Calculated properties

Hf2MoAu (space group Fm-3m); PBEsol; Debye characteristic temperature from elastic data 254.0 K